{"formula": "cubic Al₂Fe₂₁B₆", "sg": "Fm3̄m, cubic", "case": "O interstitial", "xc": "DFT (r2SCAN)", "O binding energy (one added atom) [eV]": 1.69, "volume change on inserting one O atom [Å3]": 8.9, "change in the cell's net magnetic moment due to a single oxygen interstitial [μB]": 2.04}
{"formula": "monoclinic NbTi₃C", "sg": "C2/m, monoclinic", "xc": "the RPA on the volume (on r²SCAN's orbitals)", "equilibrium volume V0 within the random phase approximation (RPA) [Å^3/atom]": 15.01}
{"formula": "ilmenite-type manganese metastannate", "case": "neutral O vacancy", "xc": "DFT (r2SCAN)", "vacancy-induced Δμ_tot [μB]": 0.00}
{"formula": "orthorhombic Ti₅ON₄(105) slab", "sg": "Immm, orthorhombic", "xc": "DFT (r2SCAN)", "vacuum work function [eV]": 2.7}